Compound	Theory	log10 of the direct hole Auger coefficient Cp [cm⁶/s]
GaSb (strain: +1.6%)	golden rule with model ε(q) on k·p from HSE with spin-orbit coupling, exact exchange interpolated by composition	-28.59
GaInSb2 (strain: +1.1%)	golden rule with model ε(q) on k·p from HSE with spin-orbit coupling, exact exchange interpolated by composition	-26.12